GeLa3Se2 [Immm]
functional: r²SCAN+rVV10
imaginary part of the interband dielectric function at 0.5 eV: 5.5
imaginary part of the interband dielectric function at 0.75 eV: 1.5
imaginary part of the interband dielectric function at 1 eV: 2.9
imaginary part of the interband dielectric function at 1.25 eV: 6.1
imaginary part of the interband dielectric function at 1.5 eV: 7.3
imaginary part of the interband dielectric function at 2 eV: 6.4

anatase-type O2Zr
functional: hybrid DFT (HSE06)
calculated Eg: 5.55 eV
measured: O2Zr (phase not stated): band gap = 5.8 eV (indirect)

thallium barium vanadium oxide (TlBaVO4) [Pnma]
functional: DFT (r2SCAN)
stiffness matrix element C11: 89.9 GPa
stiffness matrix element C12: 34.9 GPa
stiffness matrix element C13: 35.8 GPa
stiffness matrix element C22: 84.9 GPa
stiffness matrix element C23: 38.1 GPa
stiffness matrix element C33: 87.7 GPa

OPTbZn [R-3m]
functional: DFT (r2SCAN)
electron density-of-states effective mass: 2.7 mₑ
effective density of states at the conduction band edge at 300 K: 1.1e+20 per cm³
energy distance from the lowest conduction band to the next: 0.39 eV
effective mass (holes): 0.48 mₑ
mh* (DOS): 1.3 mₑ
Nv at 300 K: 3.6e+19 per cm³

LaPd2Cu [R-3m]
functional: DFT (r2SCAN)
imaginary part of the interband dielectric function at 0.5 eV: 38
imaginary part of the interband dielectric function at 0.75 eV: 35
imaginary part of the interband dielectric function at 1 eV: 28
imaginary part of the interband dielectric function at 1.25 eV: 21
imaginary part of the interband dielectric function at 1.5 eV: 18
imaginary part of the interband dielectric function at 2 eV: 17

ZrCu4Zn5 intermetallic [P4/mmm]
functional: DFT (r2SCAN)
per-atom electron population of the occupied Zr(4d) states: 3.6
occupied Zr 4d band center relative to the Fermi level: -1.65 eV
per-atom electron population of the occupied Cu(3d) states: 9.8
occupied Cu 3d band center relative to the Fermi level: -3.36 eV
per-atom electron population of the occupied Zn(3d) states: 10
occupied Zn 3d band center relative to the Fermi level: -7.59 eV

La2YAu3 intermetallic [Cmmm]
functional: DFT (r2SCAN)
PDOS(EF) of lanthanum 5d orbitals per eV per atom of La: 1.02
PDOS(EF) of lanthanum 4f orbitals per eV per atom of La: 0.14
PDOS(EF) of yttrium 4d orbitals per eV per atom of Y: 0.70
PDOS(EF) of gold 5d orbitals per eV per atom of Au: 0.095

silver copper tin selenide (AgCuSn2Se4) [Fmm2]
functional: r²SCAN+rVV10
average imaginary part of the interband relative permittivity (800–2500 nm): 7.3

WCo10B3 [Fm-3m]
functional: DFT (r2SCAN)
plasma energy ħω_p: 2.11 eV
square root of the mean-square Fermi velocity: 1.80 ×10⁵ m/s
figure of merit ρ0λ: 26.5 ×10⁻¹⁶ Ω m²
degree of spin polarization of the current: 32 %

ZrFe4Ni [F-43m]
functional: DFT (r2SCAN)
average QTAIM atomic volume of Zr: 13.3 Å³
average QTAIM atomic volume of Fe: 13.0 Å³
average QTAIM atomic volume of Ni: 14.5 Å³

CaMg5Ag2 intermetallic [Immm]
functional: DFT (r2SCAN)
reflectance at 450 nm: 77 %
reflectance at 550 nm: 78 %
reflectance at 633 nm: 81 %
reflectance at 650 nm: 80 %

BrF3 [Cmc2_1]
functional: r²SCAN+rVV10
ΔEf: -0.96 eV/atom